Computed values

| Formula | Symmetry | Case | Method | Remark | Energy relative to the P2/m ordering [meV per atom] |
|---|---|---|---|---|---|
| monoclinic Mg3Y2Lu2Co2 | Pm, #6 | - | HSE | doubtful: it includes the strain energy of another functional's geometry | -3.527 |
| orthorhombic Ca2LaInS4 | Imma, #74 | Imma ordering, 62% unlike pairs | r²SCAN | - | 8.440 |